Calculated properties

We ran r2SCAN on BaBe5P4 in I-4m2 and found that its calculated density is 3.27 g/cc and its cohesive energy (E_coh) is 4.04 eV atom⁻¹.
When YAl in Cmcm is calculated with PBE, the calculated density is 3.88 g/cc, the E_hull (compound itself excluded from the hull) is 19 meV atom⁻¹, the cohesive energy (E_coh) is 4.23 eV atom⁻¹ and the electronic DOS g(E_F) is 0.99 per eV per atom. In experiments on YAl (Cmcm), the density is 3.921 g/cm³ (X-ray density).
We ran r2SCAN on Ba2SrZr3O9 in P63/m and found that its calculated density is 5.70 g/cc, its E_hull (compound itself excluded from the hull) is 79 meV atom⁻¹ and its cohesive energy (E_coh) is 6.75 eV atom⁻¹.
When MnRuO4 in I41/a is calculated with r²SCAN+U, the calculated density is 6.12 g/cc and the E_hull (compound itself excluded from the hull) is -5 meV atom⁻¹.
When PdSe2I6 in P-1 is calculated with r²SCAN+rVV10, the calculated density is 5.15 g/cc and the cohesive energy (E_coh) is 2.14 eV atom⁻¹.
We ran r²SCAN+rVV10 on CsBaPdS7 in Cm and found that its calculated density is 3.73 g/cc, its E_hull (compound itself excluded from the hull) is 61 meV atom⁻¹ and its cohesive energy (E_coh) is 3.74 eV atom⁻¹.
We ran r²SCAN+U on sodium manganese trichloride (NaMnCl3) in P-6c2 and found that its calculated density is 2.49 g/cc. Experiment gives NaMnCl3 (ilmenite type, R-3) a density of 2.62 g/cm³ (293 K, immersion in toluene).
We ran r²SCAN+rVV10 on CsMnFeTe3 in C2/m and found that its calculated density is 5.08 g/cc and its cohesive energy (E_coh) is 3.42 eV atom⁻¹.
When HgPdCl6 in R-3 is calculated with r²SCAN+rVV10, the calculated density is 4.75 g/cc and the cohesive energy (E_coh) is 2.28 eV atom⁻¹.
When FeGeOsO6 in P312 is calculated with r²SCAN+U, the calculated density is 7.45 g/cc.
We ran r²SCAN+U on V2O3F in Imma and found that its calculated density is 4.45 g/cc. Experimentally, V2O3F (rutile, P42/mnm) has a density of 4.57 g/cm³ (X-ray density, X-ray cell).
We ran r²SCAN+rVV10 on FeAlO2(OH)2 in Fdd2 and found that its calculated density is 4.09 g/cc, its E_hull (compound itself excluded from the hull) is 51 meV atom⁻¹ and its cohesive energy (E_coh) is 5.06 eV atom⁻¹.
When Li5Fe3Si2O10 in P-1 is calculated with r²SCAN+U, the calculated density is 4.12 g/cc.
We ran r²SCAN+rVV10 on Rb2LiVO4 in Cmc21 and found that its calculated density is 3.69 g/cc and its cohesive energy (E_coh) is 4.92 eV atom⁻¹.
We ran r²SCAN+D4 on GaI3 in I222 and found that its calculated density is 4.44 g/cc and its E_hull (compound itself excluded from the hull) is 15 meV atom⁻¹. Experiment gives GaI3 (phase not stated) a density of 4.5 g/cm³.
When SrCoTi2O6 in R3 is calculated with r²SCAN+U, the calculated density is 4.97 g/cc and the E_hull (compound itself excluded from the hull) is 84 meV atom⁻¹.